Within DFT (LDA), ScTi₂Fe₃ (#123) is found to have a DOS within ~0.2 eV of E_F of 0.793 states/eV per atom.
Within WC, a (110)-oriented film of Hf₂Au₃Cu (~7 Å thick, outermost Au replaced by Ag) is found to have a DOS within ~0.2 eV of E_F of 0.733 states/eV per atom.
The (10-10) surface plane of Zr₃Rh₂NiGa₃ (#189) (18.5 Å thin film) was studied in DFT (LDA), where its DOS within ~0.2 eV of E_F equals 0.641 states/eV per atom.
Within r2SCAN+SOC, the (100) surface plane of Ca₂Ir₂In (#127) (6.9 Å thin film) is found to have a DOS within ~0.2 eV of E_F of 0.660 states/eV per atom.
Within BEEF-vdW, Hf5N4 (I4/m) is found to have a DOS within ~0.2 eV of E_F of 0.436 states/eV per atom.
Within DFT-r2SCAN, Ba₆Pt₂Au (#162) is found to have a DOS within ~0.2 eV of E_F of 0.630 states/eV per atom.
The (10-10) surface plane of LaPdHg (#189) (20.0 Å thin film) was studied in DFT-PBEsol, where its DOS within ~0.2 eV of E_F equals 0.744 states/eV per atom.
Nb₃W (#166) was studied in DFT (LDA), where its DOS within ~0.2 eV of E_F equals 1.144 states/eV per atom and its mean carrier speed at the Fermi energy equals 5.503 10⁵ m/s.
Within r2SCAN+SOC, Pt3Ag2 (R-3m) is found to have a DOS within ~0.2 eV of E_F of 0.713 states/eV per atom.
Within DFT-HSE06, the (100) surface plane of HfRhNiZn (#119) (10.1 Å thin film) is found to have a DOS within ~0.2 eV of E_F of 0.403 states/eV per atom.
Within DFT-r2SCAN, the (001) surface of CoPtSi2 (P21) (9.4 Å film) is found to have a DOS within ~0.2 eV of E_F of 0.540 states/eV per atom.
A (110)-oriented film of MgAgBi (~12 Å thick, outermost Ag replaced by Au) was studied in DFT-PBEsol, where its DOS within ~0.2 eV of E_F equals 0.273 states/eV per atom.
The (100) surface plane of Au₄Ag₅In (#12) (21.7 Å thin film) was studied in DFT-HSE06 (remark: doubtful), where its DOS within ~0.2 eV of E_F equals 0.210 states/eV per atom.
The (100) surface plane of TbRh₂Ge₂ (#139) (8.2 Å thin film) was studied in LDA+U, where its DOS within ~0.2 eV of E_F equals 0.595 states/eV per atom, its spin polarization ratio near the Fermi energy equals 7.20 % and its largest on-site spin moment equals 5.969 Bohr magnetons.
Fe₃Al₂B₂ (#65) was studied in DFT-PBEsol, where its DOS within ~0.2 eV of E_F equals 0.613 states/eV per atom, its spin polarization ratio near the Fermi energy equals 12.39 % and its largest on-site spin moment equals 1.009 Bohr magnetons.
Within DFT-PBEsol, Pd₃Se (#63) is found to have a DOS within ~0.2 eV of E_F of 0.422 states/eV per atom.
Within DFT (LDA), the (100) surface of TlNi3O6 (C2/m) (9.4 Å film) is found to have a DOS within ~0.2 eV of E_F of 0.461 states/eV per atom, a spin polarization ratio near the Fermi energy of -19.10 % and a largest on-site spin moment of 0.732 Bohr magnetons.
Within DFT-PBEsol, a (100)-oriented film of Ti₂NbC (thickness ≈ 10 Å, indices referred to the ordered cell, Hf substituted for the outermost Ti) is found to have a DOS within ~0.2 eV of E_F of 0.938 states/eV per atom.
The (100) surface plane of Zr₂RuGe₂ (#127) (12.9 Å thin film) was studied in DFT-r2SCAN, where its DOS within ~0.2 eV of E_F equals 0.597 states/eV per atom.
Within DFT-HSE06, the (11-20) surface of CaPtAs (P-6m2) (8.4 Å film) is found to have a DOS within ~0.2 eV of E_F of 0.395 states/eV per atom.
Within DFT-PBEsol, the (11-20) surface plane of Pt₂Zn₄AlSi (#187) (10.4 Å thin film) is found to have a DOS within ~0.2 eV of E_F of 0.270 states/eV per atom.
GdPtSi (#109) was studied in vdW-DF2, where its DOS within ~0.2 eV of E_F equals 0.668 states/eV per atom, its spin polarization ratio near the Fermi energy equals -2.83 % and its largest on-site spin moment equals 6.745 Bohr magnetons.
Within r2SCAN+SOC, the (11-20) surface plane of Ca₄La (#166) (3.8 Å thin film) is found to have a DOS within ~0.2 eV of E_F of 1.719 states/eV per atom.
Within HISS, the (0001) surface plane of Hf₃ZrIn₃ (#176) (10.0 Å thin film) is found to have a DOS within ~0.2 eV of E_F of 0.652 states/eV per atom.
Within WC, the (110) surface plane of TiVO₄ (#51) (5.3 Å thin film) is found to have a DOS within ~0.2 eV of E_F of 0.304 states/eV per atom, a spin polarization ratio near the Fermi energy of 60.75 % and a largest on-site spin moment of 1.273 Bohr magnetons.
The (11-20) surface plane of Y₄InSnC₂ (#187) (7.1 Å thin film) was studied in vdW-DF2 (remark: doubtful), where its DOS within ~0.2 eV of E_F equals 0.591 states/eV per atom.
Within BEEF-vdW, the (110) surface plane of epsilon-Ti₂N (6.9 Å thin film) is found to have a DOS within ~0.2 eV of E_F of 0.897 states/eV per atom.
Within DFT-HSE06, the (100) surface plane of TaSiP (#129) (8.5 Å thin film) is found to have a DOS within ~0.2 eV of E_F of 0.321 states/eV per atom.
The (10-10) surface of In3Sb2 (P-3m1) (12.7 Å film) was studied in DFT-PBEsol (remark: doubtful), where its DOS within ~0.2 eV of E_F equals 0.469 states/eV per atom.
The (11-20) surface plane of ordered Ta₀.₅Nb₀.₅C (#160) (6.2 Å thin film) was studied in DFT-HSE06, where its DOS within ~0.2 eV of E_F equals 0.277 states/eV per atom.
Within DFT-PBEsol, IrNi (#141) is found to have a DOS within ~0.2 eV of E_F of 1.091 states/eV per atom and a mean carrier speed at the Fermi energy of 3.473 10⁵ m/s.
Within DFT-PBEsol, Ba₂Rh (#136) is found to have a DOS within ~0.2 eV of E_F of 1.056 states/eV per atom.